Simulation summary

Sr2FeAuO6 (11-20) surface (R-3), 8.4 Å film; HSE06 hybrid DFT (remark: not the ground state); magnetic moment 0.3 μB per atom
GaAlPSb (P2/m), neutral vacancy on the Ga sublattice (V_Ga), 32-atom cell; OFR2; calculated energy gap between occupied and unoccupied states 0.000 eV